We ran PBE0-D3(BJ) on gaseous GeH2(SMe2) and found that its electric dipole moment is 4.34 D, its highest occupied molecular orbital (HOMO) energy is -5.85 eV, its computed ΔE_HOMO-LUMO is 5.32 eV, its zero-point vibrational energy (ZPVE) is 238.8 kJ/mol, its standard molar entropy at 298 K is 364 J/(mol K) and its harmonic wavenumber of the most intense infrared absorption is 1877 cm-1.
When the elementary step SiH2I2* → SiHI2* + H* on NiSi(111) (Ni/Si termination, Si precoverage 2.6 nm⁻²) (lateral cell area: 1.16 nm²) is calculated with r2SCAN+rVV10//rev-vdW-DF2 (remark: the same calculation in rev-vdW-DF2 missed its lab check on clean surfaces' barriers; DFT didn't follow the whole path), the forward barrier Ea,fwd, referenced to the adsorbed reactant is 0.39 eV, the reverse activation barrier from the separately adsorbed products is 1.27 eV and the ETS relative to the gas-phase reactant is -0.21 eV.